PBEsol run on FeSi-type cobalt monosilicide, ε_biax = +1% in the (001) plane finished: density = 6.708 g/cm³, mean distance to the nearest neighbour = 2.310 Å, shortest distance from Si to its first shell of neighbours = 2.310 Å, longest distance from Si to its first shell of neighbours = 2.749 Å, strain normal to the (001) plane = -0.760 %; vs experiment: unstrained CoSi (B20, P213): density = 6.5 g/cm³
PBE run on rhombohedral ordered RuGe0.25Sn0.75 (R3) finished: density = 10.24 g/cm³, mean distance to the nearest neighbour = 2.586 Å, lattice constant a = 7.329 Å, lattice constant c = 8.712 Å, mean distance from the Sn site to its 13 nearest neighbours = 2.960 Å
PBE run on orthorhombic TiSnSi2O8 (Pmmn) finished: density = 4.951 g/cm³, mean distance to the nearest neighbour = 1.823 Å, lattice constant a = 6.291 Å, lattice constant b = 6.390 Å, lattice constant c = 5.852 Å
r2SCAN run on tetragonal In2MnF4 (I4/mmm) finished: density = 4.964 g/cm³, mean distance to the nearest neighbour = 2.252 Å, lattice constant a = 4.206 Å, lattice constant c = 13.63 Å, mean distance from the Mn site to its 6 nearest neighbours = 2.104 Å